DFT results

* TaCoNiRh (Pmmm, orthorhombic): r²SCAN plasma frequency 3.47 eV, rms Fermi velocity 4.64 ×10⁵ m/s, resistivity times mean free path 21.4 ×10⁻¹⁶ Ω m², lowest plasma frequency 3.09 eV, highest plasma frequency 3.72 eV, resistivity times mean free path along best axis 19.3 ×10⁻¹⁶ Ω m²
* Mg$_{11}$Co$_2$ (I$\bar{4}$3m, cubic): r²SCAN formation energy 0.1 eV per atom
* La$_2$RhBi$_4$ (P$\bar{4}$m2, tetragonal): r2SCAN+rVV10 reflectance (450 nm) 37 %, reflectance (550 nm) 40 %, reflectance (633 nm) 59 %, reflectance (650 nm) 61 %
* Sr$_2$Ga$_7$Si (P$\bar{4}$m2, tetragonal): r²SCAN states at the Fermi level per eV per atom of its element (Sr 4d) 0.12, states at the Fermi level per eV per atom of its element (Ga 4s) 0.040, states at the Fermi level per eV per atom of its element (Ga 4p) 0.16, states at the Fermi level per eV per atom of its element (Si 3p) 0.20
* K$_2$TlNpCl$_6$ (P2$_1$/c, monoclinic): r2SCAN+U mean Bader charge (K) 0.88 e, mean Bader charge (Tl) 0.76 e, mean Bader charge (Np) 2.10 e, mean Bader charge (Cl) -0.77 e
* Zn7Al3 (C2/m): r²SCAN elastic constant (C11) 128 GPa, elastic constant (C12) 48.7 GPa, elastic constant (C13) 92.8 GPa, elastic constant (C22) 170 GPa, elastic constant (C23) 45.9 GPa, elastic constant (C33) 121 GPa
* Y$_2$CrS$_4$ (Pca2$_1$, orthorhombic): r²SCAN elastic constant (C11) 112 GPa, elastic constant (C12) 47.8 GPa, elastic constant (C13) 55.4 GPa, elastic constant (C22) 137 GPa, elastic constant (C23) 42.4 GPa, elastic constant (C33) 141 GPa
* KNbS$_3$ (P2$_1$/m, monoclinic): HSE06 theoretical band gap 1.2 eV